Computed values

We ran r²SCAN on an O atom (neighbours Ga at 1.90 Å (which has 5 O), Ga at 1.94 Å (5 O), Ga at 2.07 Å (5 O), In at 2.17 Å (5 O); 2.34 Å from the defect) at an O vacancy with one H 2.9 Å away (charge 0; as H on metal; the missing O was bonded to 3 In and 1 Ga; the metals nearest to the vacant site are In at 1.8 Å, In at 2.2 Å, Ga at 2.2 Å, In at 3.4 Å and In at 3.6 Å) in amorphous InGaZnO4 (remark: a learned potential made the glass; it may ionize in a larger cell; this form is never the stable one in HSE06) and found that its spin-up minus spin-down s-electron count in the atomic PAW sphere is 0.007 electrons and its p contribution to the atom's net spin in its projector augmented-wave (PAW) sphere is 0.044 electrons.